First-principles data

| Crystal | Symmetry | System | Method | Remark | Result |
|---|---|---|---|---|---|
| bixbyite In2O3 | Ia-3 | N on O's site next to interstitial H, charge +1, spin 1/2, about C1 symmetry, nucleus: In with 5 O at 2.14 to 2.32 Å and 1 N at 2.15 Å, 2.15 Å from the atom with the most spin | HSE06 | this charge is never the stable one; the sign means little, as η is near 1 | indium-115 quadrupole coupling constant eQV_zz/h -221 MHz; η_EFG 1 |
| monoclinic InGaZnO4 | P2/m | nearest-neighbor Vac_In–Hf_In pair, Ga and Zn ordered in rows, charge -1, spin 1/2, on the In site with 6 O at a mean 2.19 Å and the In site with 6 O at a mean 2.19 Å, about C1 symmetry, nucleus: In with 6 O at 2.09 to 2.27 Å, 2.23 Å from the atom with the most spin | PBEsol on HSE06 geometries | - | indium-115 quadrupole coupling constant eQV_zz/h 136 MHz; spin-up minus spin-down electron count in the atom's Voronoi cell -0.004 electrons |